First-principles data

In2Cu3Ag3 (Pm); PBE; mean distance from the In site to its 12 nearest neighbours: 2.891 Å
In2CuAg5 (Pm); PBEsol; mean distance from the In site to its 12 nearest neighbours: 2.896 Å